First-principles data

r2SCAN run on beta-Ga2O3 (space group C2/m), interstitial O next to interstitial O, charge -2 finished: avg. Bader charge (2 Ga sites, 3.0 Å from defect center) = 1.92 e, avg. Bader charge (2 O sites, 3.2 Å from defect center) = -1.31 e, avg. Bader charge (2 O sites, 3.9 Å from defect center) = -1.29 e, avg. Bader charge (2 O sites, 4.7 Å from defect center) = -1.30 e
HSE06 on r²SCAN geometries run on non-crystalline InGaZnO4 formed by cooling at 270 kelvin per picosecond, Zn atom (bonded to 3 O; to 4 O without the defect; 3.02 Å from the defect) at an O vacancy (charge +2; the missing O was bonded to 1 In, 1 Ga and 2 Zn; nearest metals In at 2.4 Å, Zn at 2.4 Å, Ga at 2.6 Å, Zn at 3.0 Å and Zn at 3.2 Å) (remark: such values missed their lab check; a learned potential made the glass) finished: nuclear quadrupole coupling constant C_Q of ⁶⁷Zn = 52.7 MHz
RPBE ΔSCF on r²SCAN+rVV10 geometries run on ruthenium (0001) bearing a complete H adlayer in the fcc positions, Hf atom (bonded to 4 N, and to 2 Ru of the surface) of intact adsorbed Hf(NMe2)4, adsorbate coverage of 0.99 per nm² (remark: not checked against measurements; partly dissociated, with a bond stretched by over 18%; a bond of the surface opens; less sure for a transition metal in a compound) finished: core-level Hf 4f7/2 binding-energy shift (relative to Hf bonded to 4 N in gaseous Hf(NMe2)4, after adding the adsorbate-free surface's work function) = 0.18 eV
LAK on r²SCAN geometries run on amorphous multicomponent oxide with In, Ga and Zn cations in a mole ratio of 2:2:1, O atom (bonded to 2 In and 1 Ga; 3.07 Å from the defect) at interstitial H (charge -1; as H on metal; nearest metals In at 1.8 Å, In at 1.9 Å, Ga at 2.7 Å, Ga at 3.2 Å and In at 3.4 Å) (remark: such values missed their lab check; a learned potential made the glass; usually not the lowest form at this charge) finished: ¹⁷O quadrupolar coupling constant C_Q = 4.93 MHz
r²SCAN+rVV10 run on a free-standing (10-10) film of 4 cation layers cut from wurtzite (P63mc) GaN, bare (remark: not checked against measurements) finished: effective CN in cation plane 1, numbered from the surface inward and averaged over both faces = 3.4, effective CN in cation plane 2, numbered from the surface inward and averaged over both faces = 4.0
HSE06 run on monoclinic ZrO2 (space group P21/c), substitutional Sn on the Zr site, charge +1, spin 1/2, about C1 symmetry, nucleus: O with 3 Zr at 2.04 to 2.18 Å, 2.87 Å from the atom with the most spin finished: isotropic hyperfine interaction with the oxygen-17 nucleus = -5.56 MHz, uniaxial hyperfine constant b of the oxygen-17 nucleus (A∥ = a + 2b) = -6.73 MHz, CQ(¹⁷O) = -1.13 MHz, quadrupolar asymmetry parameter ηQ = 0.57, atomic spin population (Voronoi partitioning) = 0.038 electrons, Ns↑ − Ns↓ in the atom's PAW sphere = 0.001 electrons
r²SCAN+rVV10 run on clean Si(001)-2×1, reaction SiH3CH3(g) → SiH2CH3* + H* (dissociative adsorption; SiH2CH3 goes to the Si atom and H to the Ga atom) at the two atoms of one dimer (bare Si and bare Ga), 2.36 nm² cell finished: product-state bond length of the newly formed Si–Si bond = 2.35 Å, length of the newly formed H-Ga bond in the product = 1.55 Å
binary-encounter-Bethe (BEB) theory on Hartree-Fock orbitals with an ωB97M-V threshold run on gaseous TaPhF4, name: tetrafluoro(phenyl)tantalum (remark: not checked against measurements; Hartree-Fock's electronic state may differ from DFT's) finished: total electron-impact ionization cross section Q_ion(10 eV) = 0.0475 Å², total electron-impact ionization cross section Q_ion(12 eV) = 0.645 Å², total electron-impact ionization cross section Q_ion(15 eV) = 1.72 Å², total electron-impact ionization cross section Q_ion(20 eV) = 4.40 Å², total electron-impact ionization cross section Q_ion(30 eV) = 10.1 Å², total electron-impact ionization cross section Q_ion(50 eV) = 15.7 Å²
PBEsol ΔSCF on r²SCAN+rVV10 geometries run on dimerized Si(100) (2×1) with a monolayer of H, one on each dimer atom, C atom (in C5H13AlO; bonded to 3 H and Al; one of 2 alike) of reacted AlMe2(OiPr) (inserted into a surface Si-Si bond), adsorbate coverage of 0.85 per nm² (remark: not checked against measurements; other products may be lower) finished: C 1s core-electron binding energy shift (ΔCEBE) relative to C attached to 3 H and Al in an isolated (CH3)2AlOCH(CH3)2 molecule = -1.74 eV
transition-state theory on optB88-vdW//r²SCAN+rVV10 run on amorphous SiO2 with 4.1 OH/nm², methoxo(methyl)bis(methylcyclopentadienyl)hafnium adsorbed, simulation cell cross-section 1.45 nm² (remark: not checked against measurements; one patch of a glass that a learned potential made; the reference surface relaxed to a lower form; the slab has a lower form) finished: Arrhenius activation energy Ea,des for desorption of the intact molecule, T = 250 °C = 1.75 eV, 150 °C rate constant for desorption as the intact molecule, as log10(k/s⁻¹) = -0.9, 250 °C rate constant for desorption as the intact molecule, as log10(k/s⁻¹) = 3.1, 350 °C rate constant for desorption as the intact molecule, as log10(k/s⁻¹) = 5.8, 450 °C rate constant for desorption as the intact molecule, as log10(k/s⁻¹) = 7.7
HSE06-D3(BJ)//r²SCAN+rVV10 run on HfF4(100) facet, reaction Hf* + 4 F* + 4 SiI4(g) → Hf vacancy + HfI4(g) + 4 SiFI3(g) at a top Hf atom (originally bonded to 6 F), 1.52 nm^2 surface supercell (remark: r2SCAN+rVV10 missed its lab check on which materials etch) finished: overall reaction energy per atom removed = 2.56 eV
transition-state theory on rev-vdW-DF2//r²SCAN+rVV10 run on amorphous HfO2 with 6.7 OH/nm², reaction O-[C4H12NSi]* + MoCl5 → O-MoCl4* + [C4H12NSi]Cl at a full inhibitor layer of bis(dimethylamino)dimethylsilane (bound by SiMe2(NMe2)2 + H* → SiC4H12N* + C2H7N; 1.7 per nm²), 1.19 nm² periodic slab, gas held at 10 Pa (remark: not checked against measurements; an unconfirmed saddle; one patch of a glass that a learned potential made; other bonds change too; with estimated vibrations) finished: base-10 logarithm of the unimolecular rate constant from the adsorbed state in s⁻¹ at 400 °C = 6.9
PW6B95-D3(BJ)//ωB97X-D3(BJ) run on gas-phase reaction AlCl3 + HCOOH → Al(HCOO)Cl2 + HCl finished: H(products) − H(reactants) at 298 K = -54.2 kJ/mol
PBEsol ΔSCF on r²SCAN+rVV10 geometries run on bare (100) face of TiN, C atom (bonded to 2 H and 2 C; one of 2 alike) of intact adsorbed tricarbonyl(1,3-cyclohexadiene)ruthenium, adsorbate coverage of 0.86 per nm² (remark: its lab check passed, but had no case like this; the hole is probably overscreened in this small cell; a charge-transfer final state, so the main line may lie higher) finished: EB(C 1s) (EF = 0, calibrated to one experimental line) = 285.61 eV
r²SCAN ΔSCF on r²SCAN+rVV10 geometries run on amorphous Al2O3 with 7.2 OH groups/nm², surface Al atom (bonded to 5 O, and to N of the adsorbate; 1.9 Å below the adsorbate-free surface's top heavy atom) beside intact adsorbed NH3, adsorbate coverage of 0.90 per nm² (remark: one small patch, and a learned potential made the glass; the surface is metastable, as it has a lower form) finished: EB(Al 2p3/2) − EB(substrate Al 2p3/2) = 0.65 eV, Al 2p3/2 initial-state shift vs. the substrate line = 0.47 eV, Al 2p3/2 core-level shift from the substrate line (final-state part only) = 0.18 eV
detailed balance with unit sticking on r²SCAN+rVV10//rev-vdW-DF2 run on [Al(CH3CH(CH2)CH3)2(Me-amd)] adsorbed on a (110)-oriented CoAl substrate with a mixed Al/Co terminating layer, Me-amd: N,N'-dimethylacetamidinate (remark: the same calculation in rev-vdW-DF2 missed its lab check on binding energies; the program warned about an electronic state; the slab's lower magnetic state isn't used) finished: desorption rate constant at 200 °C, log10(k/s⁻¹) = -4.0, desorption rate constant at 300 °C, log10(k/s⁻¹) = 0.5, desorption rate constant at 400 °C, log10(k/s⁻¹) = 3.6
r2SCAN run on amorphous In2O3 (a-In2O3), In atom (neighbours O at 2.05, 2.13, 2.17 and 2.20 Å; H at 1.82 Å; nearest metal In at 3.24 Å; 1.82 Å from the defect) at interstitial H (charge -1; as H on metal; nearest metals In at 1.8 Å, In at 2.0 Å, In at 2.5 Å, In at 3.3 Å and In at 3.7 Å) (remark: such values missed their lab check, which had only other elements; a learned potential made the glass; usually not the lowest form at this charge; the sign means little, as η is near 1) finished: ¹¹⁵In nuclear quadrupole coupling constant (C_Q) = -132 MHz, ηQ = 0.91
HSE06 run on β-Si3N4 (space group P63/m), interstitial H, net spin 1 μB at charge 0 and 0 μB at charge -1, in a metastable form at charge -1 (remark: one charge is never the lowest (negative U); one vibration describes it poorly; such barriers missed their lab check, and real ones can be far lower) finished: Marcus barrier for hole capture in charge state -1 = 0.13 eV
HSE06//r²SCAN+rVV10 run on initially bare bixbyite Y2O3(111), after adsorbing 9.3 HCl per nm², removal of one surface atom as YCl3(g), 1.94 nm² cell (remark: not checked against measurements; a rebuilt layer, which a real surface needn't reach; an upper bound) finished: lowest removal energy found among the sites, with any ligands supplied by the surface = 2.11 eV
harmonic transition-state theory on rev-vdW-DF2 run on the reaction HCOOH* → HCOO* + H* on Mo(110) precovered with 6.2 O per nm², 1.12 nm² cell (remark: this method missed its lab check on clean surfaces' barriers; the barrier may be too high, as the path starts above the reactants' lowest state) finished: log10 of the backward rate constant in site⁻¹ s⁻¹ at 300 °C and unit coverages = 0.1
RPBE//rev-vdW-DF2 run on dissociation of adsorbed Rh(C2H5)(CO)2 into adsorbed Rh(C2H4)(CO)2 and H on the Al/Rh-terminated RhAl(110) surface (remark: this method puts whole depositions too far uphill) finished: reaction energy at infinite separation of the adsorbed species = -0.44 eV
HSE06 run on interstitial O in amorphous In-Ga oxide (In:Ga = 2:1), at a site where it rests at charge 0 as a peroxide ion, with O bonded to Ga at 1.86 Å, In at 2.17 Å, and O bonded to In at 2.22 Å, In at 2.52 Å (remark: a learned potential made the glass; not checked against measurements, and a related check on crystals missed; a single hole may be bound too weakly; one site in one model; includes a lasting rearrangement of the glass; a lower form of another sort isn't counted) finished: (−/0) defect level below the bottom of the conduction band = 0.31 eV, (2−/−) defect level below the bottom of the conduction band = 1.64 eV, (−/0) defect level above the top of the valence band = 2.01 eV, (2−/−) defect level above the top of the valence band = 0.68 eV
CCSD(T)//ωB97X-D3(BJ) run on gas-phase dissociative electron attachment e⁻ + SiMe2(SiH3) → SiMe2 + SiH3⁻ (remark: not checked against measurements) finished: thermochemical onset at 0 K = 0.86 eV
PBEsol + Landauer transport run on fcc Cu(111) / D513 Cu2Al3(11-20) junction, stack given from the bottom upwards, 20:3 matched surface cells, coherency strain up to 1.6%, azimuthal misorientation 13° between successive crystals' close-packed rows (remark: the same calculation in r2SCAN missed its lab check on sharp joins of pure metals; an idealized interface) finished: RA = 1.03 fΩ m², average reflection probability R for electrons incident from the lower Cu side = 61.1 %, ⟨R⟩ from the top Cu2Al3 side = 28.6 %, Landauer G/A = 0.4342 ×10¹⁵ S/m²
ωB97M-V/SMD//B3LYP-D4 run on H3O⁺-assisted Si–O bond scission by HF in the hafnium silicate cluster Si(OH)3-OHf(OH)3 in water, associative route in 1 M pre-associated etchant with 3 extra explicit solvent waters (remark: this method missed its lab check; the change with temperature is unreliable; the metal has fewer neighbors than in many solids, so may react far more easily than its film; the metal may hold too few waters; forms with a further bridge, which can be much lower, were left out) finished: activation free energy at 80 °C (largest rise from the reactants or any earlier minimum) = 60.8 kJ/mol, log10 k (Eyring, per bond, k in s⁻¹, 80 °C, 1 M preassociated etchant) = 3.9
r²SCAN on HSE06 geometries run on anatase (TiO2), substitutional Ge on the Ti site, q = +1, S = 1/2, approximate Cs symmetry finished: total spin-up minus spin-down population of the Ge atoms = -0.01 electrons, total spin-up minus spin-down population of the O atoms = 1.06 electrons, total spin-up minus spin-down population of the Ti atoms = -0.05 electrons
HSE06 on r²SCAN+rVV10 geometries run on Lu-doped layered hexagonal GaN (8.33% of cation sites, layers held flat), wz (0001) in-plane lattice, ε∥ = 0%, 1 SQS, Ga44Lu4N48 (remark: not checked against measurements) finished: energy difference from the wurtzite film, E − E_film(wurtzite) = 516.6 meV per formula unit
PBE0-D3(BJ) run on the gas-phase reaction Ti(nPr)(OMe)3 → TiH(OMe)3 + propene finished: absolute value of the TS imaginary frequency = 314 cm^-1, C···H separation in the TS structure for the bond undergoing scission = 1.785 Å, Ti···C separation in the TS structure for the bond undergoing scission = 2.403 Å, forming Ti-H bond length in the transition state = 1.732 Å
binary-encounter-Bethe (BEB) theory on Hartree-Fock orbitals with an ωB97M-V threshold run on gaseous Pb(OH)3, name: trihydroxolead (remark: not checked against measurements; too low, as an outer core shell is left out) finished: total electron-impact ionization cross section Q_ion(10 eV) = 0.0221 Å², total electron-impact ionization cross section Q_ion(12 eV) = 0.170 Å², total electron-impact ionization cross section Q_ion(15 eV) = 0.784 Å², total electron-impact ionization cross section Q_ion(20 eV) = 2.45 Å², total electron-impact ionization cross section Q_ion(30 eV) = 5.21 Å², total electron-impact ionization cross section Q_ion(50 eV) = 7.70 Å²
harmonic transition-state theory on rev-vdW-DF2 run on the reaction NH3* + Br* → NH2* + HBr* on Al-terminated Al3Ta(110) (remark: this method missed its lab check on barriers) finished: log10 of the backward rate constant in site⁻¹ s⁻¹ at 300 °C and unit coverages = 9.4
RPBE//rev-vdW-DF2 run on elementary step Zn(C2H5)2* → Zn(C2H5)* + C2H5* on Rh(111) at an Cl precoverage of 6.0 nm⁻², cell cross-section 1.01 nm^2 (remark: the reactant is unbound in this method, so this means little) finished: barrier height from the adsorbed reactant to the transition state = 0.16 eV
optB88-vdW//rev-vdW-DF2 run on reaction HMe-amd* → Me-amd* + H* on Al-terminated θ-CuAl2(001), HMe-amd: N,N'-dimethylacetamidine, Me-amd: N,N'-dimethylacetamidinate (remark: the same calculation in rev-vdW-DF2 missed its lab check) finished: barrier height from the adsorbed reactant to the transition state = 1.07 eV, transition-state energy relative to the gas-phase reactant = -1.17 eV